Computed values

[one-shot HSE06 on r2SCAN+rVV10 orbitals and geometries] free-standing (-111) slab of monoclinic (P21/c) Hf0.5Zr0.5O2 with 6 cation layers, Hf and Zr in alternate planes, with 2 H2O taken up on each face, doped with 1 Ge for Hf per 44 Å² cell, dopants in the outermost cation layer at the face with the higher vacuum level before doping (remark: the same calculation in r2SCAN+rVV10 missed its lab check; includes a lasting rearrangement of the host): segregation energy from the film's middle (negative if favorable) = -0.674 eV per Ge
[r2SCAN+rVV10] a free-standing (001) film of 6 cation layers cut from antipolar orthorhombic (Pbca) ZrO2, indexed on a 10.1 × 5.3 × 5.1 Å cell, bare, doped with 1 Ge for Zr per 53 Å² cell, dopants in the outermost cation layer (remark: this method missed its lab check): segregation energy from the film's middle (negative if favorable) = -1.094 eV per Ge